Calculated properties

ZnInGaO4 (R3m), Fe on Ga's site, ordered model, neutral, 5 unpaired electrons, 1e20 defects/cm³, 300 K, relaxation-time approximation by HSE06 (partly with r²SCAN force constants) + T-matrix and Boltzmann transport (remark: the same calculation in r2SCAN missed its lab check; leaves out scattering by the defect's spin or reorientation; the real, disordered material conducts heat much less well) => phonon MFP Λ at κ_cum/κL = 50% 150 nm